Task: estimate the HSE result for the (101̄0) face of Ca₂Cu₄GeSi (No. 164) (film thickness 3.5 Å) (remark: doubtful).
Answer: vacuum work function 3.22 eV

Q: What does TM give for the (110) face of Cr₂W₃ (No. 123) (film thickness 8.6 Å)?
A: The vacuum work function is 4.91 eV.

Q: What does r²SCAN give for a (100) surface slab of AuY (roughly 11 Å in thickness, outermost Au sites occupied by Ag)?
A: The vacuum work function is 3.31 eV.

Task: estimate the GGA-PBEsol result for the (001) surface of ZrTa8Nb2 (C2/m) (14.3 Å film).
Answer: vacuum work function 3.89 eV

Q: What does DFT-LDA give for a (111) surface slab of CmPd₃ (thickness ≈ 7 Å, Pb substituted for the outermost Cm)?
A: The vacuum work function is 4.79 eV.

Task: estimate the rev-vdW-DF2 result for a 2D slab of Se₆Sn₂V (No. 148) (1-layer).
Answer: vacuum work function 6.01 eV

Q: What does r²SCAN give for a (110) surface slab of CeC₂ (cerium dicarbide) (thickness t ≈ 10 Å)?
A: The vacuum work function is 2.44 eV.

Task: estimate the GGA-PBEsol result for the (010) face of MgNiSi (No. 62) (film thickness 7.9 Å).
Answer: vacuum work function 4.39 eV

Q: What does PBEsol+SOC give for the (110) face of Co₂Y₃Zn (No. 123) (film thickness 4.7 Å)?
A: The vacuum work function is 2.92 eV.

Q: What does GGA-PBEsol give for the (110) face of Au₂CuSc₃ (No. 123) (film thickness 11.7 Å)?
A: The vacuum work function is 3.71 eV.

Task: estimate the GGA-PBEsol result for the (11-20) surface of Fe2Co2Ni (R3m) (7.4 Å film).
Answer: vacuum work function 4.33 eV

Task: estimate the GGA-PBEsol result for the (110) face of Ir₃Pt (No. 123) (film thickness 3.8 Å).
Answer: vacuum work function 5.85 eV

Task: estimate the GGA-PBEsol result for the (101̄1) face of Au₄NiSn₁₀ (No. 166) (film thickness 7.9 Å).
Answer: vacuum work function 4.37 eV

Task: estimate the HSE result for the (001) face of Al₂CoY (No. 63) (film thickness 14.0 Å).
Answer: vacuum work function 3.97 eV

Task: estimate the HSE result for the (110) surface of Ta5Ru (P4/mmm) (6.8 Å film).
Answer: vacuum work function 4.75 eV

Q: What does r²SCAN give for the (100) face of LaMgSn (No. 139) (film thickness 4.5 Å)?
A: The vacuum work function is 3.07 eV.

Q: What does r²SCAN give for the (112̄0) face of Co₂Ga₄IrNi (No. 166) (film thickness 10.3 Å)?
A: The vacuum work function is 4.84 eV.

Q: What does r²SCAN+rVV10 give for the (110) face of CoTe₂ (cobalt ditelluride) (No. 12) (film thickness 10.0 Å)?
A: The vacuum work function is 4.93 eV.

Q: What does r²SCAN give for the (101̄0) face of Cu₂Pt₃ (No. 164) (film thickness 4.7 Å)?
A: The vacuum work function is 5.31 eV.

Q: What does vdW-DF3-opt2 give for the (010) surface of IrRhAl4 (C2/m) (3.6 Å film)?
A: The vacuum work function is 4.05 eV.

Task: estimate the DFT-LDA result for the (100) face of BCuSc (No. 63) (film thickness 5.1 Å).
Answer: vacuum work function 4.35 eV

Task: estimate the GGA-PBEsol result for the (010) face of Ag₃Ni₂O₆Pt (No. 12) (film thickness 13.5 Å).
Answer: vacuum work function 4.96 eV

Q: What does r²SCAN+rVV10 give for the (101̄1) face of μ-phase Ni₆Ta₇ (film thickness 12.5 Å)?
A: The vacuum work function is 4.43 eV.

Task: estimate the r²SCAN result for the (001) surface of Ir8Pd (I4/mmm) (3.8 Å film).
Answer: vacuum work function 5.71 eV

Task: estimate the GGA-PBEsol result for the (111) face of SbTi₃ (No. 221) (film thickness 11.8 Å).
Answer: vacuum work function 4.18 eV

Task: estimate the GGA-PBEsol result for a (001) film of Pb8Te (about 10 Å thick, with Sr for the outermost Pb).
Answer: vacuum work function 3.31 eV

Task: estimate the r²SCAN result for the (110) face of NiRuY₂ (No. 123) (film thickness 11.9 Å).
Answer: vacuum work function 3.49 eV

Task: estimate the GGA-PBEsol result for the (110) face of AgIn₄ (No. 139) (film thickness 7.0 Å).
Answer: vacuum work function 4.16 eV

Task: estimate the HSE result for the (110) face of Ni₅Pt₃ (No. 123) (film thickness 5.6 Å) (remark: doubtful).
Answer: vacuum work function 4.73 eV

Q: What does r²SCAN give for a (100) surface slab of AuPd (~9 Å slab cut parallel to {0001} of the hexagonal parent structure, with Cu occupying the outermost Au sites)?
A: The vacuum work function is 4.92 eV.

Task: estimate the WC result for the (110) face of Bi₂CaIn₃ (No. 15) (film thickness 11.2 Å).
Answer: vacuum work function 3.99 eV

Task: estimate the GGA-PBEsol result for the (110) face of VW₈ (No. 139) (film thickness 6.6 Å).
Answer: vacuum work function 4.96 eV